crystal; symmetry; theory; result
tetragonal ordered ZrNiCuIn0.5Al0.5; P-4m2, no. 115; r2SCAN; "elastic shear modulus 59.5 GPa; E-modulus 157 GPa; transverse contraction ratio 0.32; density 7.80 g/cm³; bulk modulus 147 GPa; universal anisotropy factor AU 0.47"
YScMg3; P-1; r2SCAN; "mean Bader basin volume V_Bader of Y 24.5 Å^3; mean Bader basin volume V_Bader of Sc 25.8 Å^3; mean Bader basin volume V_Bader of Mg 24.9 Å^3"
BiMgTi(PO4)3; R3c; HSE06; calculated band gap Eg 3.08 eV
trigonal Na2AcCrH8; P-3m1, no. 164; r2SCAN; "Vzz at the Na nucleus -0.21 ×10²¹ V/m²; asymmetry parameter η of the Na EFG tensor 0.06; Na NQCC (absolute value) 0.537 MHz; Na NQR frequency ν_NQR (highest line) 0.268 MHz; Vzz at the Ac nucleus -22.9 ×10²¹ V/m²; asymmetry parameter η of the Ac EFG tensor 0.00"
Ce4N2Se3; Pnma; r2SCAN; hole eff. mass (a direction) 40 m_0
triclinic Ba13Mg2; P-1, no. 2; r2SCAN; "elastic stiffness constant C24 -0.8 GPa; elastic stiffness constant C25 1.0 GPa; elastic stiffness constant C26 -1.3 GPa; elastic stiffness constant C34 0.9 GPa; elastic stiffness constant C35 -1.8 GPa; elastic stiffness constant C36 0.2 GPa"
tetragonal Ni4Pt5Zn; P4/mmm, no. 123; r2SCAN; "Js 0.45 T; degree of spin polarisation at the Fermi energy -58 %"
orthorhombic Sc4Ni2C5; Pmm2, no. 25; r2SCAN; "Sc 3d PDOS at EF (states/eV/Sc atom) 0.29; Ni 3d PDOS at EF (states/eV/Ni atom) 0.19; C 2p PDOS at EF (states/eV/C atom) 0.12"